Simulation summary

Compound & Symmetry & Case & Theory & Calculated band gap [eV] \\
\hline
SnSb2Te4 & - & sheet, +2.4% biaxial strain in its plane & HSE & 0.8 \\
Ga2NBr & P3m1 & - & HSEsol & 0.3 \\
Si2CO6 & C2 & at 10 GPa & LDA & 6.7 \\
ordered Tl2CTe0.5Se0.25S0.25 & R3m & under biaxial strain of +2% in the (11-20) plane & PBE+D4 & 0.0 \\